Relaxed structures from a DFT study of Cu on Ga's site at the threading screw (c-type) dislocation in GaN (P63mc)

They can include metastable forms and reference structures, such as a clean host or a free molecule. Learned potentials proposed many of the starting structures, and made any amorphous part.

The defect in the dipole's cell (CuGa335N336, charge -2), relaxed in r2SCAN:
672
Lattice="17.5781 -19.2567 2.5678 20.6375 19.2567 -2.5087 0 0 10.3674" pbc="T T T"
N 15.383 13.295 -1.377
N 16.97 10.533 -1.331
N 23.315 10.562 -1.299
N 24.897 13.328 -1.284
N 20.141 10.551 -1.237
N 18.548 13.313 -1.177
N 21.722 13.324 -1.151
N 23.294 16.093 -0.979
Ga 13.753 8.705 -0.913
Ga 26.528 8.719 -0.889
N 20.117 16.085 -0.932
Ga 15.347 11.456 -0.791
Ga 15.351 5.953 -0.657
Ga 24.941 5.97 -0.685
Ga 16.947 8.704 -0.679
Ga 23.336 8.72 -0.667
Ga 24.927 11.472 -0.728
Ga 20.142 8.713 -0.596
Ga 18.537 11.461 -0.61
Ga 21.732 11.468 -0.59
Ga 16.93 14.213 -0.56
Ga 18.552 5.96 -0.511
Ga 21.75 5.965 -0.52
Ga 23.32 14.22 -0.5
Ga 23.366 3.218 -0.376
Ga 20.124 14.214 -0.448
Ga 16.963 3.213 -0.33
Ga 20.164 3.216 -0.29
N 4.253 3.241 -0.241
Ga 18.509 16.958 -0.222
Ga 21.7 16.964 -0.211
Ga 12.199 0.466 0.024
Ga 15.387 0.469 -0.008
Ga 18.576 0.469 -0.002
Ga 21.766 0.475 -0.004
N 32.841 3.249 0.027
N 7.497 3.231 0.065
N 9.264 0.39 0.24
Ga 2.635 2.289 0.244
Ga 23.391 -2.269 0.36
Ga 5.83 2.287 0.361
Ga 34.461 2.275 0.409
Ga 13.824 -2.282 0.483
N 9.055 5.951 0.506
N 31.241 5.976 0.48
Ga 26.594 -2.256 0.557
N 29.601 3.241 0.624
Ga 31.27 2.279 0.686
N 10.622 8.706 0.698
N 29.659 8.735 0.738
Ga 24.986 -5.011 0.767
N 8.948 -3.145 0.782
N 10.74 3.217 0.813
N 7.43 -5.924 0.925
Ga 12.243 -5.023 0.911
Ga 10.634 -2.243 0.942
Ga 9.053 2.388 0.878
Ga 7.397 5.035 0.878
Ga 32.878 5.024 0.868
N 28.073 5.971 0.925
N 12.224 5.948 0.975
N 13.796 8.7 1.043
Ga 10.65 -7.772 1.145
Ga 26.569 -7.776 1.077
N 26.488 8.733 1.067
Ga 28.154 -4.989 1.181
N 31.406 -3.194 1.158
Ga 8.989 7.785 1.152
N 15.394 11.446 1.163
N 24.901 11.497 1.228
N 5.815 -3.164 1.324
N 26.506 3.168 1.29
Ga 29.717 5.016 1.317
N 15.375 5.923 1.301
N 24.91 5.952 1.268
N 16.968 8.689 1.276
N 23.318 8.72 1.287
N 18.557 11.466 1.344
Ga 29.74 -7.779 1.446
Ga 9.062 -4.986 1.368
Ga 29.779 -2.134 1.437
N 13.802 3.14 1.44
Ga 10.586 5.029 1.394
N 18.557 5.933 1.444
N 21.738 5.943 1.435
N 20.143 8.706 1.358
N 21.728 11.48 1.363
N 16.981 14.229 1.395
Ga 7.478 -7.774 1.502
N 34.524 -3.17 1.536
Ga 12.166 7.794 1.539
Ga 28.116 7.795 1.544
N 20.14 14.237 1.506
N 23.311 14.252 1.455
N 28.34 0.353 1.551
N 16.975 3.167 1.628
N 23.348 3.172 1.586
Ga 31.324 -5.031 1.699
N 7.165 -0.371 1.671
N 20.16 3.176 1.666
Ga 13.756 10.546 1.652
Ga 26.523 10.56 1.718
N 18.552 16.996 1.732
N 21.717 17.002 1.743
Ga 5.876 -5.033 1.791
N 4.167 -0.391 1.817
Ga 28.147 2.279 1.78
Ga 26.541 5.034 1.796
Ga 15.349 7.788 1.842
Ga 24.936 7.8 1.844
Ga 7.396 -2.253 1.896
N 1.028 -0.409 1.868
N 32.901 -0.391 1.915
N 36.076 -0.41 1.941
N 15.412 0.397 1.947
N 21.776 0.419 1.949
N 24.985 0.397 1.87
Ga 13.755 5.032 1.87
Ga 16.95 10.533 1.899
Ga 23.335 10.555 1.93
Ga 15.363 13.272 1.853
Ga 24.928 13.315 1.943
N 12.251 0.294 1.979
N 18.587 0.418 1.952
Ga 18.549 7.791 1.998
Ga 21.745 7.797 1.998
Ga 20.141 10.546 1.993
N 29.564 -0.264 2.074
Ga 12.233 2.224 2.058
Ga 16.956 5.043 2.096
Ga 23.352 5.043 2.068
Ga 18.538 13.292 2.053
Ga 21.732 13.301 2.078
Ga 4.247 -2.281 2.198
N 20.204 -2.331 2.249
Ga 32.895 -2.305 2.18
Ga 24.969 2.29 2.245
N 2.623 2.351 2.2
Ga 20.155 5.046 2.154
Ga 23.321 16.056 2.247
N 15.412 -16.021 2.324
N 18.618 -16.021 2.264
N 17.013 -2.337 2.274
N 23.412 -2.336 2.315
Ga 8.806 0.346 2.315
Ga 15.386 2.291 2.317
N 5.808 2.38 2.311
Ga 20.125 16.044 2.296
N 13.835 -2.359 2.434
Ga 18.573 2.299 2.389
Ga 21.769 2.301 2.375
N 34.446 2.343 2.368
N 17.009 -13.286 2.514
N 20.216 -13.285 2.519
N 18.609 -5.073 2.481
N 21.808 -5.07 2.523
N 26.658 -2.392 2.516
N 18.61 -10.549 2.612
N 17.01 -7.812 2.632
N 20.211 -7.81 2.616
N 15.416 -5.079 2.585
Ga 2.601 0.461 2.601
Ga 5.718 0.474 2.593
N 13.803 -13.279 2.667
N 23.428 -13.289 2.697
N 15.407 -10.548 2.691
N 21.816 -10.548 2.687
N 25.008 -5.061 2.721
Ga 17.008 -0.452 2.694
Ga 26.574 -0.472 2.652
Ga 20.189 -0.448 2.687
Ga 23.389 -0.44 2.697
Ga 34.482 0.439 2.715
Ga 31.355 0.535 2.682
Ga 37.654 0.453 2.683
N 31.229 2.428 2.665
Ga 17.018 -16.972 2.819
N 13.813 -7.814 2.799
N 23.412 -7.806 2.751
Ga 13.846 -0.457 2.753
N 8.966 2.273 2.833
N 7.425 5.061 2.832
N 32.851 5.075 2.825
N 25.018 -10.552 2.918
N 12.204 -10.533 2.916
N 12.231 -5.089 2.864
N 10.68 -2.419 2.902
N 26.604 -7.799 3.033
Ga 18.617 -3.201 2.971
Ga 21.808 -3.191 2.999
Ga 4.203 3.212 2.985
Ga 15.42 -14.226 3.14
Ga 18.609 -14.221 3.071
N 10.61 -7.769 3.103
N 28.212 -5.066 3.14
Ga 15.444 -3.209 3.066
Ga 10.719 -0.533 3.11
N 9.034 7.769 3.11
Ga 21.796 -14.219 3.155
Ga 17.017 -11.471 3.245
Ga 20.203 -11.465 3.246
Ga 17.027 -5.961 3.203
Ga 20.209 -5.952 3.177
Ga 25.018 -3.164 3.165
Ga 15.43 -8.72 3.347
Ga 18.614 -8.713 3.259
Ga 21.799 -8.706 3.322
Ga 23.396 -5.941 3.3
N 9.01 -4.99 3.329
Ga 7.379 3.182 3.277
Ga 32.859 3.189 3.266
N 29.634 5.024 3.28
Ga 13.83 -11.469 3.397
Ga 23.387 -11.465 3.406
N 29.79 -7.796 3.405
Ga 13.852 -5.975 3.386
Ga 12.302 -3.24 3.367
N 29.956 -2.442 3.448
N 10.63 4.975 3.356
Ga 24.979 -8.705 3.536
N 7.434 -7.753 3.459
N 12.207 7.756 3.498
N 28.069 7.796 3.5
Ga 12.239 -8.707 3.575
Ga 26.566 -5.939 3.598
N 13.792 10.534 3.608
Ga 10.651 -11.471 3.686
Ga 10.655 -5.935 3.731
N 31.417 -5.073 3.651
N 5.845 -4.98 3.75
Ga 28.233 -3.215 3.677
N 27.952 2.225 3.723
N 26.463 5.033 3.75
Ga 8.982 5.931 3.73
Ga 31.282 5.932 3.709
N 26.489 10.565 3.674
N 13.797 4.99 3.828
N 15.378 7.768 3.798
N 24.897 7.802 3.798
N 15.384 13.305 3.804
Ga 9.063 -8.699 3.905
Ga 28.154 -8.704 3.869
N 7.43 -2.171 3.855
Ga 29.621 3.172 3.877
Ga 10.576 8.71 3.925
N 16.967 10.538 3.853
N 20.14 10.553 3.947
N 23.314 10.563 3.884
N 24.897 13.328 3.899
Ga 29.751 -5.956 4.039
Ga 9.079 -3.166 3.986
N 12.242 2.181 4.002
Ga 10.568 3.144 4.005
N 23.309 5.029 4.021
N 18.555 7.781 3.951
N 21.728 7.792 3.952
Ga 29.702 8.712 3.965
N 18.547 13.316 4.009
N 21.723 13.325 4.033
N 32.993 -2.265 4.128
Ga 29.681 -0.675 4.145
N 16.967 5.015 4.05
N 20.14 5.027 4.107
Ga 7.477 -5.933 4.152
N 4.257 -2.233 4.154
N 24.876 2.251 4.199
Ga 12.158 5.94 4.202
Ga 28.107 5.956 4.15
N 23.297 16.092 4.204
N 15.381 2.25 4.27
N 18.554 2.265 4.343
N 21.721 2.27 4.328
Ga 13.752 8.709 4.271
Ga 26.524 8.72 4.296
N 20.124 16.085 4.252
Ga 31.368 -3.269 4.424
Ga 15.346 11.465 4.392
Ga 5.896 -3.178 4.548
N 26.263 -0.626 4.545
N 5.851 0.535 4.525
Ga 15.348 5.955 4.527
Ga 24.93 5.973 4.495
Ga 16.944 8.708 4.504
Ga 23.333 8.722 4.516
Ga 24.926 11.472 4.456
N 16.963 -0.492 4.648
N 20.132 -0.49 4.637
N 23.27 -0.494 4.639
N 31.296 0.396 4.636
N 2.65 0.502 4.553
N 37.681 0.493 4.636
Ga 26.519 3.223 4.556
Ga 20.14 8.716 4.588
Ga 18.535 11.464 4.574
Ga 21.731 11.469 4.593
Ga 16.929 14.22 4.628
N 13.77 -0.507 4.709
N 34.504 0.487 4.66
Ga 13.745 3.205 4.662
Ga 18.547 5.964 4.673
Ga 21.743 5.968 4.665
Ga 20.125 14.215 4.736
Ga 23.321 14.22 4.684
N 17.01 -16.916 4.775
Ga 34.516 -3.221 4.77
Ga 23.339 3.22 4.819
N 18.586 -3.232 4.926
Ga 7.507 -0.404 4.909
Ga 27.86 0.413 4.912
N 4.252 3.24 4.942
Ga 16.955 3.216 4.854
Ga 20.149 3.221 4.896
N 18.607 -14.176 5.025
N 15.385 -3.234 5.022
N 21.784 -3.235 4.953
Ga 4.259 -0.45 5.05
Ga 18.519 16.963 4.962
Ga 21.705 16.965 4.973
N 15.407 -14.181 5.095
N 21.804 -14.167 5.108
N 20.202 -5.971 5.131
N 24.985 -3.253 5.121
Ga 1.058 -0.46 5.096
Ga 32.883 -0.489 5.113
N 10.464 -0.404 5.091
N 17.006 -11.444 5.199
N 20.208 -11.441 5.199
N 18.606 -8.707 5.212
N 16.999 -5.971 5.158
Ga 36.085 -0.47 5.168
Ga 12.195 0.466 5.207
Ga 15.38 0.47 5.174
Ga 18.558 0.469 5.179
Ga 21.722 0.473 5.175
Ga 24.875 0.466 5.16
N 7.496 3.23 5.248
N 32.781 3.178 5.223
N 15.402 -8.707 5.301
N 21.81 -8.711 5.276
N 13.792 -5.964 5.343
N 23.406 -5.979 5.256
N 12.164 -3.206 5.331
N 23.412 -11.45 5.36
N 13.805 -11.444 5.352
N 9.263 0.39 5.422
Ga 2.633 2.288 5.426
Ga 18.6 -16.052 5.492
N 12.198 -8.703 5.532
N 25.016 -8.719 5.492
Ga 17.002 -2.284 5.503
Ga 20.187 -2.282 5.476
Ga 23.373 -2.269 5.535
Ga 5.829 2.287 5.545
Ga 15.41 -16.064 5.55
N 10.608 -11.465 5.644
N 26.621 -5.958 5.555
N 28.267 -3.153 5.64
Ga 34.443 2.258 5.592
Ga 17.009 -13.306 5.743
Ga 20.194 -13.297 5.747
N 10.59 -5.935 5.691
Ga 18.607 -5.037 5.71
Ga 13.822 -2.282 5.667
Ga 26.558 -2.27 5.743
N 9.053 5.95 5.69
N 31.227 5.957 5.665
Ga 18.606 -10.547 5.842
N 28.202 -8.724 5.826
Ga 20.202 -7.79 5.845
Ga 15.423 -5.04 5.815
Ga 21.794 -5.033 5.75
N 29.558 3.182 5.831
Ga 13.827 -13.308 5.896
Ga 23.379 -13.3 5.923
Ga 15.421 -10.551 5.922
Ga 21.793 -10.544 5.916
N 9.021 -8.699 5.861
Ga 17.016 -7.794 5.863
Ga 31.19 2.132 5.883
N 10.621 8.704 5.881
N 29.662 8.735 5.921
Ga 13.83 -7.795 6.03
Ga 23.388 -7.789 5.98
N 29.798 -5.945 5.995
Ga 24.973 -5.027 5.95
N 8.948 -3.146 5.965
N 10.739 3.217 5.995
Ga 32.854 4.984 6.044
Ga 12.235 -10.552 6.144
Ga 24.981 -10.549 6.145
N 7.431 -5.925 6.109
Ga 12.242 -5.024 6.095
Ga 10.633 -2.243 6.126
Ga 9.052 2.388 6.061
Ga 7.396 5.034 6.061
N 28.069 5.98 6.104
N 12.223 5.948 6.159
N 13.793 8.702 6.227
Ga 10.649 -7.774 6.329
Ga 26.572 -7.771 6.259
Ga 8.988 7.783 6.335
N 26.488 8.738 6.252
N 15.393 11.444 6.345
Ga 28.158 -4.959 6.353
N 31.407 -3.151 6.362
N 24.9 11.5 6.412
N 5.816 -3.165 6.507
N 26.448 3.282 6.504
Ga 29.701 4.991 6.488
N 15.372 5.925 6.484
N 24.882 5.992 6.45
N 16.966 8.69 6.459
N 20.138 8.711 6.542
N 23.307 8.735 6.47
N 18.552 11.471 6.528
N 21.723 11.487 6.547
Ga 29.74 -7.77 6.633
Ga 9.062 -4.986 6.551
N 13.798 3.141 6.624
Ga 10.585 5.029 6.578
N 18.552 5.936 6.628
N 21.728 5.952 6.619
N 16.97 14.239 6.583
N 23.308 14.254 6.639
Ga 7.478 -7.775 6.685
N 34.533 -3.164 6.728
N 27.468 0.613 6.669
Ga 12.165 7.794 6.723
Ga 28.12 7.8 6.726
N 20.135 14.242 6.69
Ga 29.829 -2.061 6.825
N 16.967 3.169 6.811
N 23.318 3.187 6.772
Ga 13.752 10.549 6.834
Ga 31.328 -5.006 6.877
N 7.165 -0.372 6.854
N 20.145 3.182 6.851
Ga 26.524 10.564 6.902
N 18.539 17.002 6.916
N 21.711 17.004 6.928
Ga 5.876 -5.033 6.975
N 4.172 -0.391 7
Ga 28.065 2.279 6.987
Ga 26.515 5.097 6.987
Ga 15.347 7.789 7.026
Ga 24.924 7.823 7.029
Ga 15.36 13.265 7.037
Ga 7.397 -2.253 7.08
N 1.042 -0.409 7.051
N 36.111 -0.406 7.125
N 32.983 -0.34 7.079
N 15.399 0.398 7.13
N 18.555 0.42 7.135
N 21.694 0.423 7.131
N 24.778 0.391 7.106
Ga 13.754 5.033 7.054
Ga 16.948 10.532 7.083
Ga 23.33 10.564 7.114
Ga 24.927 13.318 7.127
N 12.245 0.294 7.163
Ga 12.23 2.223 7.241
Ga 23.344 5.053 7.25
Ga 18.546 7.793 7.182
Ga 21.74 7.803 7.182
Ga 20.137 10.55 7.177
Ga 18.532 13.298 7.236
N 29.9 -0.245 7.33
Ga 16.953 5.045 7.279
Ga 20.15 5.05 7.338
Ga 21.727 13.306 7.262
N 18.614 -16.023 7.447
Ga 4.249 -2.281 7.381
N 20.181 -2.334 7.433
Ga 32.915 -2.251 7.356
Ga 24.957 2.289 7.394
N 2.629 2.352 7.383
Ga 23.318 16.058 7.431
N 15.398 -16.03 7.507
N 17.002 -2.338 7.458
N 23.359 -2.347 7.496
Ga 8.806 0.346 7.498
Ga 15.381 2.291 7.5
N 5.81 2.38 7.495
Ga 20.116 16.048 7.479
N 13.83 -2.359 7.619
Ga 18.564 2.301 7.572
Ga 21.755 2.302 7.555
N 34.477 2.361 7.55
N 17.002 -13.292 7.697
N 20.213 -13.287 7.702
N 18.601 -5.078 7.665
N 21.793 -5.081 7.706
N 26.572 -2.357 7.721
N 18.606 -10.553 7.795
N 17.005 -7.818 7.816
N 20.205 -7.816 7.799
N 15.412 -5.082 7.769
Ga 26.455 -0.419 7.826
Ga 2.609 0.462 7.785
Ga 5.721 0.474 7.777
N 13.785 -13.302 7.852
N 23.426 -13.292 7.88
N 15.4 -10.558 7.875
N 21.813 -10.553 7.87
N 23.405 -7.814 7.935
N 24.986 -5.074 7.906
Ga 13.84 -0.457 7.938
Ga 16.99 -0.453 7.88
Ga 20.145 -0.45 7.874
Ga 23.276 -0.454 7.889
Ga 34.527 0.457 7.896
Ga 37.675 0.457 7.868
N 31.283 2.437 7.859
Ga 17.012 -16.974 8
N 13.81 -7.818 7.983
N 12.23 -5.09 8.048
Ga 31.433 0.528 7.996
N 8.967 2.272 8.017
N 7.425 5.061 8.015
N 32.864 5.098 7.998
N 25.014 -10.558 8.101
N 12.199 -10.541 8.1
N 10.677 -2.42 8.086
N 26.594 -7.814 8.214
Ga 15.437 -3.212 8.25
Ga 18.603 -3.207 8.155
Ga 21.778 -3.206 8.182
Ga 4.207 3.213 8.169
Ga 15.412 -14.234 8.322
Ga 18.606 -14.223 8.254
Ga 21.794 -14.221 8.338
N 10.61 -7.77 8.286
N 28.17 -5.087 8.308
Ga 24.964 -3.177 8.331
Ga 10.716 -0.533 8.296
N 9.034 7.767 8.294
Ga 17.013 -11.476 8.429
Ga 20.2 -11.468 8.429
Ga 18.609 -8.717 8.443
Ga 17.021 -5.966 8.387
Ga 20.199 -5.96 8.361
Ga 32.899 3.216 8.43
N 29.651 5.037 8.447
Ga 15.426 -8.727 8.53
Ga 21.793 -8.711 8.506
Ga 23.379 -5.951 8.485
N 9.01 -4.99 8.513
Ga 7.38 3.182 8.461
N 10.63 4.973 8.54
Ga 13.821 -11.484 8.579
Ga 23.384 -11.469 8.589
N 7.435 -7.752 8.643
N 29.783 -7.794 8.59
Ga 13.85 -5.978 8.57
Ga 12.3 -3.241 8.551
Ga 24.972 -8.715 8.719
N 29.832 -2.58 8.686
N 12.207 7.754 8.681
N 28.075 7.795 8.684
Ga 12.236 -8.713 8.759
Ga 26.543 -5.959 8.775
N 31.418 -5.092 8.822
N 13.793 10.528 8.791
Ga 10.648 -11.483 8.869
Ga 10.654 -5.936 8.915
N 5.845 -4.979 8.934
Ga 28.123 -3.241 8.856
N 26.484 5.038 8.948
Ga 8.983 5.93 8.914
Ga 31.296 5.943 8.886
N 26.49 10.564 8.858
N 7.428 -2.171 9.039
N 28.063 2.234 8.952
Ga 29.723 3.189 9.021
N 13.8 4.988 9.012
N 15.38 7.765 8.982
N 24.901 7.8 8.985
Ga 9.064 -8.699 9.088
Ga 28.15 -8.706 9.052
N 18.557 7.778 9.135
N 21.731 7.79 9.136
Ga 10.576 8.707 9.108
Ga 29.705 8.715 9.148
Ga 29.733 -5.945 9.21
Ga 9.078 -3.166 9.17
N 12.245 2.18 9.187
Ga 10.57 3.143 9.19
N 16.971 5.013 9.235
N 23.32 5.029 9.206
Ga 7.477 -5.933 9.335
N 4.254 -2.232 9.338
N 32.957 -2.232 9.309
N 20.147 5.024 9.293
Ga 28.129 5.956 9.336
Cu 30.074 -0.853 9.414
N 24.915 2.266 9.36
Ga 12.159 5.938 9.386
N 15.386 2.249 9.455
N 18.566 2.264 9.527
N 21.745 2.268 9.513
Ga 31.35 -3.297 9.587
Ga 5.894 -3.177 9.732
N 2.648 0.502 9.738
N 5.851 0.535 9.71
Ga 26.559 3.218 9.702
N 16.976 -0.49 9.835
N 20.164 -0.485 9.83
N 23.344 -0.49 9.843
N 26.547 -0.472 9.805
N 37.676 0.495 9.823
Ga 13.749 3.204 9.846
Ga 34.493 -3.205 9.946
N 13.775 -0.506 9.894
Ga 28.208 0.484 9.902
N 34.491 0.499 9.854
N 17.023 -16.912 9.958
N 31.286 0.558 10.008
N 18.593 -3.229 10.11
N 21.798 -3.229 10.139
Ga 7.507 -0.403 10.093
N 18.612 -14.172 10.208
N 15.389 -3.232 10.206
Ga 4.258 -0.45 10.234
N 15.417 -14.17 10.278
N 21.806 -14.166 10.292
N 17.002 -5.968 10.341
N 20.207 -5.968 10.316
N 25.016 -3.22 10.295
Ga 1.054 -0.46 10.281
Ga 32.865 -0.461 10.33
N 10.466 -0.403 10.276
Ga 24.963 0.491 10.278
N 17.01 -11.439 10.382
N 20.21 -11.438 10.382
N 18.608 -8.704 10.396
N 23.416 -5.967 10.442
Ga 36.076 -0.467 10.353
N 23.412 -11.45 10.544
N 13.81 -11.434 10.533
N 15.405 -8.703 10.484
N 21.813 -8.706 10.461
N 13.794 -5.962 10.527
N 12.166 -3.205 10.515
Ga 15.431 -16.051 10.734
Ga 18.609 -16.048 10.675
N 12.2 -8.699 10.715
N 25.015 -8.721 10.676
N 26.618 -5.966 10.737
Ga 17.007 -2.283 10.687
Ga 20.197 -2.281 10.661
N 10.612 -11.457 10.826
N 28.253 -3.202 10.831
Ga 17.017 -13.299 10.927
Ga 20.198 -13.294 10.931
N 10.59 -5.933 10.874
Ga 18.61 -5.035 10.895
Ga 21.799 -5.029 10.937
Ga 18.609 -10.543 11.026
N 9.021 -8.697 11.045
N 28.199 -8.729 11.01
Ga 17.018 -7.791 11.047
Ga 20.205 -7.787 11.03
Ga 15.425 -5.038 10.999
Ga 13.838 -13.295 11.076
Ga 23.38 -13.3 11.107
Ga 15.425 -10.545 11.104
Ga 21.795 -10.541 11.1
Ga 13.832 -7.792 11.213
Ga 23.392 -7.783 11.164
N 29.795 -5.959 11.172
Ga 12.239 -10.546 11.326
Ga 24.981 -10.55 11.33
